DFT results

According to HSE06+D3, ZnAl2Se4 (R-3m) (+3% biaxial strain in the (0001) plane, other dimensions held) has an average nearest-neighbour interatomic distance of 2.405 Å, a minimum first-shell coordination distance d_min of Al of 2.300 Å and a maximum distance from Al to its first-shell neighbors of 2.499 Å.